DFT results

[r2SCAN+U] KFePtO₄ (space group P1̄): free path beyond which half of the heat is carried at 300 K by the Boltzmann equation in r2SCAN+U = 39.4 nm, share of the heat-carrying phonons' scattering that is by four-phonon collisions at 300 K by the Boltzmann equation in r2SCAN+U = 8.6 %